DFT results

Within DD-r2SCAN, a vacant O site neighboring a Ca atom occupying a Ga lattice site in β-Ga<sub>2</sub>O<sub>3</sub> (space group C2/m) (on the Ga site with 4 O neighbours at a mean 1.84 Å and the O site with 3 Ga neighbours at a mean 1.91 Å, net spin 1 μB at charge +2 and 0 μB at charge +1, in a metastable form at charge +1) (remark: the host also self-traps holes; such barriers missed their lab check, and real ones can be far lower) is found to have a classical h⁺ capture barrier (CCD curve crossing, q<sub>initial</sub> = +1) of 0.00 eV and a Marcus barrier height for hole trapping at the defect with charge +1 of 0.00 eV. Within r2SCAN, an interstitial C atom in monoclinic ZrO<sub>2</sub> (space group P2<sub>1</sub>/c) (net spin 1 μB at charge +1 and 0 μB at charge 0) (remark: one charge is never the lowest (negative U); such barriers missed their lab check, and real ones can be far lower) is found to have a classical barrier for electron capture at charge state +1 (configuration-coordinate diagram) of 0.00 eV and an activation barrier for capture of an electron at charge +1, Marcus model of 0.00 eV. Within HSE06, an interstitial H atom neighboring a W atom occupying a Hf lattice site in ordered Hf<sub>0.5</sub>Zr<sub>0.5</sub>O<sub>2</sub> (space group Pc) (net spin 1 μB at charge +2 and 2 μB at charge +1, in a metastable form at charge +2) (remark: the pair isn't bound at some charges; the host also self-traps holes; from an extrapolated curve; such barriers missed their lab check, and real ones can be far lower) is found to have a classical h⁺ capture barrier (CCD curve crossing, q<sub>initial</sub> = +1) of 1.36 eV. A vacant In site neighboring a Sn atom occupying an In lattice site in bixbyite In<sub>2</sub>O<sub>3</sub> (on the In site with 6 O neighbours at a mean 2.18 Å and the In site with 6 O neighbours at a mean 2.19 Å, net spin 1 μB at charge -1 and 0 μB at charge -2, in a metastable form at charge -2) was studied in HSE06 (remark: one charge is never the lowest (negative U); such barriers missed their lab check, and real ones can be far lower), where its classical barrier for electron capture at charge state -1 (configuration-coordinate diagram) equals 0.00 eV and its activation barrier for capture of an electron at charge -1, Marcus model equals 0.00 eV. Within HSE06, Ru on Ti's site in rutile TiO2 (space group P42/mnm) (net spin 2 μB at charge +2 and 3 μB at charge +1) (remark: depends on the cell's size; the host also self-traps holes; such barriers missed their lab check, and real ones can be far lower) is found to have a classical h⁺ capture barrier (CCD curve crossing, q<sub>initial</sub> = +1) of 0.03 eV and a Marcus barrier height for hole trapping at the defect with charge +1 of 0.04 eV. The As–vacancy pair in cubic diamond (C) (net spin 2 μB at charge +1 and 1 μB at charge 0) was studied in HSE06 (remark: the carrier changes its orbital on the way; such barriers missed their lab check, and real ones can be far lower), where its classical h⁺ capture barrier (CCD curve crossing, q<sub>initial</sub> = 0) equals 0.74 eV and its Marcus barrier height for hole trapping at the defect with charge 0 equals 0.67 eV. An interstitial H atom neighboring a C atom occupying a Si lattice site in quartz (SiO<sub>2</sub>) (space group P3<sub>2</sub>21) (net spin 1 μB at charge 0 and 0 μB at charge -1, in a metastable form at charge 0) was studied in HISS (remark: one charge is never the lowest (negative U); such barriers missed their lab check, and real ones can be far lower), where its classical barrier for electron capture at charge state 0 (configuration-coordinate diagram) equals 0.05 eV and its activation barrier for capture of an electron at charge 0, Marcus model equals 0.05 eV. A Cl atom occupying a C lattice site neighboring C on the Si site in 4H-SiC (on the hexagonal site of C and the quasi-cubic site of Si, net spin 1 μB at charge 0 and 0 μB at charge -1) was studied in r2SCAN (remark: the same atoms are lower as another defect; depends on the cell's size; such barriers missed their lab check, and real ones can be far lower), where its classical barrier for electron capture at charge state 0 (configuration-coordinate diagram) equals 0.07 eV, its activation barrier for capture of an electron at charge 0, Marcus model equals 0.07 eV and its Marcus barrier height for hole trapping at the defect with charge -1 equals 2.25 eV. An interstitial H atom neighboring a vacant Hf site in monoclinic HfO<sub>2</sub> (net spin 0 μB at charge -1 and 1 μB at charge -2, in a metastable form at charge -2) was studied in DD-r2SCAN (remark: one charge is never the lowest (negative U); the carrier changes its orbital on the way; one vibration describes it poorly; the host also self-traps holes; such barriers missed their lab check, and real ones can be far lower), where its classical h⁺ capture barrier (CCD curve crossing, q<sub>initial</sub> = -2) equals 0.55 eV. Cd on Ga's site next to Mg on Ga's site in wurtzite GaN (space group P63mc) (net spin 1 μB at charge -1 and 0 μB at charge -2) was studied in r2SCAN (remark: the pair isn't bound at some charges; from an extrapolated curve; such barriers missed their lab check, and real ones can be far lower), where its classical h⁺ capture barrier (CCD curve crossing, q<sub>initial</sub> = -2) equals 0.28 eV. Au on Al's site in alpha-Al2O3 (space group R-3c) (net spin 1 μB at charge -1 and 0 μB at charge -2) was studied in HSE06 (remark: from an extrapolated curve; such barriers missed their lab check, and real ones can be far lower), where its classical h⁺ capture barrier (CCD curve crossing, q<sub>initial</sub> = -2) equals 1.62 eV. N on O's site next to Sn on In's site in InGaZnO4 (space group P2/m) (with its cations ordered, on the In site with 6 O neighbours at a mean 2.19 Å and the O site with 1 Ga + 3 In neighbours at a mean 2.15 Å, net spin 1 μB at charge +3 and 2 μB at charge +2, in a metastable form at charge +2) was studied in HSE06 (remark: it has rearranged away from the named sites; one charge is never the lowest (negative U); the pair isn't bound at some charges; one vibration describes it poorly; such barriers missed their lab check, and real ones can be far lower), where its classical h⁺ capture barrier (CCD curve crossing, q<sub>initial</sub> = +2) equals 0.71 eV. Within HSE06, an interstitial Fe atom neighboring substitutional Ga in c-Si (net spin 4 μB at charge +1 and 3 μB at charge 0) (remark: the carrier changes its orbital on the way; from an extrapolated curve; such barriers missed their lab check, and real ones can be far lower) is found to have a classical barrier for electron capture at charge state +1 (configuration-coordinate diagram) of 1.74 eV and a classical h⁺ capture barrier (CCD curve crossing, q<sub>initial</sub> = 0) of 0.10 eV. A vacant N site neighboring an Al atom occupying a Si lattice site in beta-Si<sub>3</sub>N<sub>4</sub> (space group P6<sub>3</sub>/m) (on the N site with 3 Si neighbours at a mean 1.74 Å, net spin 1 μB at charge -1 and 0 μB at charge -2) was studied in DD-r2SCAN (remark: the pair isn't bound at some charges; such barriers missed their lab check, and real ones can be far lower), where its classical barrier for electron capture at charge state -1 (configuration-coordinate diagram) equals 0.53 eV and its activation barrier for capture of an electron at charge -1, Marcus model equals 0.52 eV. Within r2SCAN, an interstitial H atom in periclase (MgO) (net spin 0 μB at charge +1 and 1 μB at charge 0) (remark: one charge is never the lowest (negative U); one vibration describes it poorly; such barriers missed their lab check, and real ones can be far lower) is found to have a classical h⁺ capture barrier (CCD curve crossing, q<sub>initial</sub> = 0) of 0.33 eV. Within DD-r2SCAN, a vacant As site neighboring an O atom occupying an As lattice site in zinc-blende GaAs (net spin 0 μB at charge 0 and 1 μB at charge -1) (remark: one charge is never the lowest (negative U); the same atoms are lower as another defect; from an extrapolated curve; such barriers missed their lab check, and real ones can be far lower) is found to have a classical h⁺ capture barrier (CCD curve crossing, q<sub>initial</sub> = -1) of 0.58 eV.